Simulation summary

glassy InGaZnO4, O atom (bonded to 1 Ga and 2 Zn; to 1 In, 1 Ga and 2 Zn without the defect; 3.02 Å from the defect) at an O vacancy (charge 0; the missing O was bonded to 1 Ga and 2 Zn; nearest metals Ga at 1.5 Å, Zn at 1.5 Å, Zn at 2.2 Å, Ga at 3.2 Å and Ga at 3.6 Å) | HSE06 on r2SCAN geometries (remark: such values missed their lab check; a learned potential made the glass; the sign means little, as η is near 1) | ¹⁷O C_Q: 3.62 MHz
amorphous phase of In-Ga-Zn-O with 1:3:2 cation stoichiometry, O atom (bonded to 2 Ga and 2 Zn; to 1 In and 2 Zn without the defect; 2.82 Å from the defect) at interstitial H (charge -1; as H on metal; nearest metals In at 1.8 Å, Zn at 2.2 Å, Zn at 2.9 Å, Zn at 2.9 Å and Ga at 3.1 Å) | HSE06 on r2SCAN geometries (remark: such values missed their lab check; a learned potential made the glass; usually not the lowest form at this charge; includes a lasting rearrangement of the glass) | ¹⁷O C_Q: -2.68 MHz